First-principles data

HSE03 run on FeOCl [P2/c], ε = -1.5% along [100], all other strain components zero finished: net magnetization = 0.0 μB per atom
HSE06@PBE run on SiO2 [Pna21], ε = +3% along [001], all other strain components zero finished: calculated electronic band gap = 7.3 eV; vs measured: unstrained SiO2 (phase not stated): band gap = 9.0 eV (300 K)
PBEsol run on ordered Hf0.25Ti0.75O2 [C222], biaxially strained by +1.5% in the (010) plane finished: longest center-to-vertex distance in the Ti coordination polyhedron = 2.029 Å, perpendicular strain ε⊥ along the (010) normal = -2.092 %
vdW-DF-cx run on SnZnS2 [P-6m2] finished: volume per atom = 27 Å³ per atom